First-principles data

| crystal | system | theory | remark | result |
|---|---|---|---|---|
| CHC(O)CCHCO(a) → CHC(O)CCHC(a) + O(a) on the Ir(100) facet | - | harmonic transition-state theory on optB88-vdW//rev-vdW-DF2 | the same calculation in rev-vdW-DF2 missed its lab check on barriers | log10(k$_{f}$/s⁻¹) at 200 °C 0.8; log10(k$_{f}$/s⁻¹) at 300 °C 2.8; log10(k$_{f}$/s⁻¹) at 400 °C 4.2; log10 of the reverse rate constant in s⁻¹ at 300 °C, per site at unit coverages 3.7 |
| reaction Rh(MeCp)* → Rh* + (MeCp)* on Rh(100) | - | harmonic transition-state theory on rev-vdW-DF2 | this method missed its lab check on barriers; a ligand is bound by another atom than usual; an adsorbate's ring lies on the surface, and has nearly left its metal | log10(k$_{f}$/s⁻¹) at 200 °C 10.8; log10(k$_{f}$/s⁻¹) at 300 °C 11.1; log10(k$_{f}$/s⁻¹) at 400 °C 11.4 |
| CH$_{3}$CH$_{2}$OH* → CH$_{2}$CH$_{2}$OH* + H* on Ru(0001) precovered with 0.6 cymene nm⁻² | 1.59 nm² cell, cymene: p-cymene | harmonic transition-state theory on r2SCAN+rVV10//rev-vdW-DF2 | the same calculation in rev-vdW-DF2 missed its lab check on clean surfaces' barriers | log10(k$_{f}$/s⁻¹) at 200 °C 6.5; log10(k$_{f}$/s⁻¹) at 300 °C 7.5; log10(k$_{f}$/s⁻¹) at 400 °C 8.2; log10 of the reverse rate constant in s⁻¹ at 300 °C, per site at unit coverages 5.6 |